1. MgPtSn [F-43m], wavelength: 633, thickness: 10: GGA-PBEsol contrast of the reflectance between polarisations at 633 nm 0 points, mean absorption of a small sphere in water from 400 to 700 nm 35.5 μm² per μm³, mean absorption of a small sphere in water from 700 to 1350 nm 2.2 μm² per μm³, mean ε2 of the transitions between bands from 800 to 2500 nm 22.1
2. Cs14 O7 Rb4 [P-3], wavelength: 633, thickness: 10: r²SCAN contrast of the reflectance between polarisations at 633 nm 49 points
3. Cu1 Se2 Zn1 [R3m]: r²SCAN contrast of the reflectance between polarisations at 633 nm 11 points, mean ε2 of the transitions between bands from 800 to 2500 nm 14.9, mean absorption of a small sphere in water from 700 to 1350 nm 31.1 μm² per μm³, mean absorption of a small sphere in water from 400 to 700 nm 8.9 μm² per μm³
4. SrAg6Al4Ge2O12 [Cm]: r²SCAN contrast of the reflectance between polarisations at 633 nm 33 points, mean ε2 of the transitions between bands from 800 to 2500 nm 0.0, mean absorption of a small sphere in water from 700 to 1350 nm 34.2 μm² per μm³, mean absorption of a small sphere in water from 400 to 700 nm 8.5 μm² per μm³
5. Ag1 Mg1 Na1 Pd1 Sb2 [Pmm2]: r2SCAN+rVV10 contrast of the reflectance between polarisations at 633 nm 14 points, redness a* less yellowness b* 59
6. Li2 N4 Ti3 [R-3m]: r²SCAN contrast of the reflectance between polarisations at 633 nm 42 points, redness a* less yellowness b* 12
7. Bi2 Li4 O1 [I4/mmm]: r²SCAN contrast of the reflectance between polarisations at 633 nm 64 points
8. Ba3LaSn4O12 [Im-3m]: r²SCAN contrast of the reflectance between polarisations at 633 nm 0 points, mean ε2 of the transitions between bands from 800 to 2500 nm 0.5, mean absorption of a small sphere in water from 700 to 1350 nm 28.7 μm² per μm³, mean absorption of a small sphere in water from 400 to 700 nm 0.8 μm² per μm³
9. ZnGa5O8 [F-43m]: r²SCAN contrast of the reflectance between polarisations at 633 nm 0 points, mean ε2 of the transitions between bands from 800 to 2500 nm 1.8, mean absorption of a small sphere in water from 700 to 1350 nm 28.5 μm² per μm³, mean absorption of a small sphere in water from 400 to 700 nm 6.2 μm² per μm³
10. Mg1 N4 Ti3 [Pm-3m]: r²SCAN contrast of the reflectance between polarisations at 633 nm 0 points, mean ε2 of the transitions between bands from 800 to 2500 nm 4.1, mean absorption of a small sphere in water from 700 to 1350 nm 21.4 μm² per μm³, mean absorption of a small sphere in water from 400 to 700 nm 12.8 μm² per μm³
11. Bi2 Ga1 O6 [P4_2/mnm]: r²SCAN contrast of the reflectance between polarisations at 633 nm 2 points, mean ε2 of the transitions between bands from 800 to 2500 nm 1.0, mean absorption of a small sphere in water from 700 to 1350 nm 11.8 μm² per μm³, mean absorption of a small sphere in water from 400 to 700 nm 4.7 μm² per μm³
12. GaSn9 [I-4], wavelength: 633, thickness: 10: r²SCAN contrast of the reflectance between polarisations at 633 nm 0 points